{"compound": "Cs2TlIrBr6", "space_group": "Fm-3m", "method": "r2SCAN+rVV10", "EFG tensor eigenvalue Vzz for Cs [×10²¹ V/m²]": 0.00, "EFG tensor eigenvalue Vzz for Tl [×10²¹ V/m²]": 0.00, "EFG tensor eigenvalue Vzz for Ir [×10²¹ V/m²]": 0.00, "EFG tensor eigenvalue Vzz for Br [×10²¹ V/m²]": 41.7, "electric field gradient asymmetry η at the bromine nucleus": 0.00, "magnitude of the Br quadrupole coupling constant [MHz]": 311}
{"compound": "HfAgZn", "space_group": "P-6m2", "method": "DFT-r2SCAN", "plasma energy ħω_p [eV]": 5.15, "root-mean-square Fermi velocity [×10⁵ m/s]": 5.75, "ρλ [×10⁻¹⁶ Ω m²]": 11.2, "smallest principal plasma frequency [eV]": 3.62, "maximum plasma energy ħω_p [eV]": 7.32, "best-axis ρλ [×10⁻¹⁶ Ω m²]": 5.83}
{"compound": "TlPbRhF6", "space_group": "P-31c", "method": "r2SCAN with spin–orbit coupling", "energy separation of the spin-split valence bands [meV]": 0.00, "VB spin-splitting coefficient α [eV Å]": 0.00, "conduction-band spin splitting [meV]": 0.00, "spin-splitting parameter α of the conduction band [eV Å]": 0.00}
{"compound": "Y3Ni2PdAl3", "space_group": "P-62m", "method": "DFT-r2SCAN", "maximum ρλ over the transport axes [×10⁻¹⁶ Ω m²]": 17.9}